First-principles data

With r2SCAN meta-GGA, we obtain for La2Cu2Zn (Immm, orthorhombic) a cell parameter a of 4.386 Å, a unit-cell parameter b of 5.328 Å, a cell parameter along the c axis of 9.339 Å, a ρ of 7.156 g/cc and a mean nearest-neighbor separation of 2.792 Å.
With DFT (PBEsol), we obtain for NiAl4 (I4/m, tetragonal) ((001) in-plane biaxial strain of -2.4%) a density of states N(E) averaged over approximately E_F ± 0.2 eV of 0.417 states/eV per atom, an E_strained − E_unstrained of 10.93 meV/atom and a mean in-plane stress σ_∥ (positive = tensile) of -5.391 GPa.
With r2SCAN meta-GGA, we obtain for Mg3Hg3Se5Te (C2/m, monoclinic) a density of states N(E) averaged over approximately E_F ± 0.4 eV of 0.222 states/eV per atom.
With r2SCAN meta-GGA, we obtain for W2CoPt2Ni (P4mm, tetragonal) a formation energy of -0.09 eV per atom.
With PET-OMAD-S (machine-learned potential), we obtain for BaZn2Si2O7 (Cmcm, orthorhombic) (+3% shear, axes [100] and [001]) an E_strained − E_unstrained of 1.845 meV/atom and a τ of 1.401 GPa.
Calculations on C10H20MgO12 (P-1, triclinic) with HSE06+D3(BJ) yield a computed E_g of 4.26 eV.
With PET-OMAD-S+D3(BJ) (machine-learned potential), we obtain for CTe2 (Pbcn) (+1.2% biaxial strain in the (001) plane) a mean in-plane stress σ_∥ (positive = tensile) of 0.419 GPa.
Measurements on HgAl2Te4 (P-42m) find a = 6, c = 6.05 Å. Measurements on HgAl2Te4 (defect chalcopyrite, I-4) find a density of 5.81 g/cm³ (structure assignment marked uncertain). With HSE06 hybrid DFT, we obtain for HgAl2Te4 (P-42m, tetragonal) a ρ of 5.549 g/cc, a mean nearest-neighbor separation of 2.673 Å, a cell parameter a of 5.986 Å, a cell parameter along the c axis of 6.389 Å and an average nearest-neighbor distance at the 4-coordinate Hg site of 2.825 Å.